We ran MACE-MPA-0 (machine-learned potential) on trigonal Al3 In2 N6 Sc1 in P3m1 and found that its bulk modulus is 158 GPa.